DFT results

crystal  space group  functional  interband ε2 averaged over 800–2500 nm
Nb3C2  R-3c  r2SCAN  30
Sc2MgS  R-3m  r2SCAN  31
NbNiSi  Pnma  r2SCAN  29
Sc6Ru5Pt  Cmmm  r2SCAN  15
LiTlTeS3  Cmcm  r2SCAN  4.4
La3RhGa3Ge2  P-62m  r2SCAN  21
MoPd2Cu  P4/mmm  r2SCAN  46
HfPd2Au6  C2/m  r2SCAN  37
Ca2AgZn4Ge3  P-4m2  r2SCAN  16
MgZn2-type CeOs2  -  r2SCAN  63
SrCuGa2Al  I-4m2  r2SCAN  20
Ba2Ag3InGe4  P-4m2  r2SCAN  23
Y6Ge2As3Se  C2/m  r2SCAN  15
Lu2ReC2  Pnma  r2SCAN  17
Y2Pt3  C2/m  r2SCAN  36
LaPtSb  P3m1  r²SCAN+rVV10  13
SrRuSi2  P21/m  r2SCAN  19
MoMnRh2  I4/mmm  r2SCAN  47
Sc2Mg2Ag2AuZn  P-4m2  r2SCAN  35
Zr2Co2Pt  P4/mbm  r2SCAN  39
Sc4PTe3  Cmmm  r2SCAN  13
CaPt2ZnAl  I-4m2  r2SCAN  30
V4GaC2As  P-6m2  r2SCAN  39
NiPdCu2  P4/mmm  r2SCAN  40